Calculated properties

## wurtzite MgSe (P63mc), +2.25% uniaxial strain along [1-100]
ωB97X results
theoretical band gap: 7.9 eV
measured: unstrained MgSe (zincblende, F-43m): band gap = 4.0 eV

## Ru2 W1 Zn1 (Fm-3m), under 10 GPa
vdW-DF3-opt1 results
theoretical band gap: 0.0 eV

## magnesium hexafluorostannate (MgSnF6) (Fm-3m)
LDA results
theoretical band gap: 5.1 eV

## Au2 Cu1 Sb1 Se4 (I-42m)
HSE results
theoretical band gap: 0.0 eV

## CsGaS2-mC16 (C2/c)
HSE results
theoretical band gap: 4.3 eV

## Cd1 Cl1 I1 Mg1 O2 Pb1 (Cm)
HSE results
theoretical band gap: 3.8 eV

## N2 Sn2 Sr1 (R-3m), at the lattice parameters of CaSn2N2
optB86b-vdW results
theoretical band gap: 0.7 eV

## As1 O10 P1 Ta2 (P-4m2)
HSE12 results
theoretical band gap: 5.7 eV

## Ag1 Cl6 Cs2 Ga1 (Fm-3m)
r²SCAN results
theoretical band gap: 1.5 eV

## ordered Ga0.875Al0.125S (P3m1)
GW (G0W0@HSE06) results
theoretical band gap: 2.6 eV

## Mo5 Ta1 (Cmmm), +2% (001) biaxial strain
rMS-RPBEl results
theoretical band gap: 0.0 eV

## Ga2S2Te (I41md)
r²SCAN results
theoretical band gap: 2.5 eV

## PdAu (R-3m)
HSE results
theoretical band gap: 0.0 eV

## Ba1 Pb1 Se3 (C2/m)
HSEsol results
theoretical band gap: 0.8 eV

## C1 Si6 Sn3 (Imm2), +3% biaxial strain parallel to (001), zero out-of-plane strain
AM05 results
theoretical band gap: 0.0 eV

## Be1 Se1 Te1 Zn1 (Pmm2), under uniaxial strain of +3.6% in the [001] direction, other dimensions fixed
SCAN results
theoretical band gap: 1.8 eV